DFT results

reduced-density amorphous InGaZnO4 (ρ = 5.53 g cm⁻³), Ga atom (bonded to 4 O; 3.33 Å from the defect) at an O vacancy holding one H (charge -1; as H on metal; the missing O was bonded to 1 In and 2 Zn; nearest metals Zn at 1.2 Å, In at 1.9 Å, Zn at 2.1 Å, Ga at 3.1 Å and Zn at 3.7 Å)
functional: r2SCAN
remark: not checked against measurements; a learned potential made the glass; metals trap two of the electrons, and in HSE06 such forms are almost never as stable as charge +1; includes a lasting rearrangement of the glass; without the cell's charged background, about 0.2 eV higher per unit of positive charge; with the core hole its sign may differ
initial-state gallium 1s core-electron binding energy minus its mean value in the film without defects: -0.33 eV
ΔE_B(Ga 1s, initial state) with respect to the same site in the defect-free cell: -0.19 eV